DFT results

With r2SCAN+rVV10, we obtain for a shorted MIM structure of (001)-oriented P4mm PbZr0.5Ti0.5O3 with (101)-oriented, oxygen-terminated IrO2 plates (11 cation planes thick, ending in (Zr,Ti)O2, ordered alloy, rutile IrO2 strained to fit the film, abrupt single-domain model, at the interface that the polarization points away from) (remark: not checked against measurements; the electrode is strained by up to 5.9%; an electrode reconstructed; the film reconstructed here) a N_contacts/A for Zr(film)–O(electrode) of 3.1 per nm², a shortest contact distance between film Zr and electrode O atoms of 2.13 Å, an avg. contact length, film Zr to electrode O of 2.20 Å, a N_contacts/A for Ti(film)–Ir(electrode) of 7.3 per nm², a shortest contact distance between film Ti and electrode Ir atoms of 2.84 Å and an avg. contact length, film Ti to electrode Ir of 3.30 Å.